According to PBEsol, ScAsRu2O6 (space group C2/m) has a formation energy per atom of -1.11 eV atom⁻¹.

According to PBEsol, AlZnPSe (space group R3m) has a volume per atom of 21.3 Å3/atom.

According to r2SCAN, beta-NaFeO2-type magnesium silicon nitride (at p = 2 GPa) has a photon energy at which the absorption coefficient reaches 10 μm⁻¹ of 6.075 eV, a R at 589 nm of 11.69 %, a RI at 589 nm of 2.039, a k at 589 nm of 0.000, a RI at 193 nm of 2.935 and a k at 193 nm of 0.526.

According to MACE-MPA-0 (machine-learned potential), AgTiHf (space group I4mm) has a G_VRH of 45.61 GPa, a polycrystalline Young's modulus (Hill) of 120.0 GPa, an elastic stiffness c11 of 189.4 GPa, an elastic stiffness c12 of 43.48 GPa, an elastic stiffness c13 of 93.60 GPa and an elastic stiffness c33 of 133.0 GPa.